Simulation summary

DFT-r2SCAN gives rhombohedral Cr3Al2CuS8 (R3m) (absolute temperature 300 K) a lattice thermal conductivity (a) of 12 W/(m K), a lattice thermal conductivity (b) of 12 W/(m K) and a lattice thermal conductivity (c) of 11 W/(m K). r2SCAN+rVV10 gives orthorhombic HfGeS4 (Cmc2_1) (absolute temperature 600 K) a lattice thermal conductivity within one 100 nm grain (a) of 8.1 W/(m K), a lattice thermal conductivity within one 100 nm grain (b) of 0.45 W/(m K) and a lattice thermal conductivity within one 100 nm grain (c) of 1.6 W/(m K). DFT-r2SCAN predicts that Pt4SeS3 (P-4m2) (at 300 K) has a median free path (heat carriers) of 160 nm, a median speed (heat carriers) of 2.3 km/s and a median lifetime (heat carriers) of 64 ps. r2SCAN + spin-orbit coupling predicts that holes in delafossite CuInO2 (R-3m) (remark: The undoped crystal's own electrons and holes change the coefficient by 10 μV/K or more up to 10¹⁹ per cm³ at 600 K and up to 10²⁰ at 900 K, and the second set's often at heavier doping and lower temperature too. Those values, of which some even have their sign reversed, hang on the gap, and on giving electrons and holes the same relaxation time. r2SCAN usually makes a gap too narrow. HSE06 gives these bands a gap of 1.68 eV) has a Seebeck coefficient at 300 K (doping 1e+18 per cm³) of 804 μV/K, a Seebeck coefficient at 300 K (doping 1e+19 per cm³) of 606 μV/K, a Seebeck coefficient at 300 K (doping 1e+20 per cm³) of 408 μV/K and a Seebeck coefficient at 300 K (doping 1e+21 per cm³) of 211 μV/K.